First-principles data

Within optB88-vdW, a neutral vacant platinum site in tetragonal PtS (Pt-rich chemical potentials, 32 atoms per supercell, biaxial ε∥ = +1.5% in (001)) (remark: doubtful: it includes the strain energy of another functional's geometry) is found to have a formation enthalpy of 2.05 eV.
A neutral Si vacancy (site 3 of 3) in La2Ni3ZnSi4 (P-4m2) (30-atom cell) was studied in GGA-PBEsol, where its near-Fermi-level density of states (DOS, window half-width ≈ 0.4 eV) equals 0.520 states/eV per atom.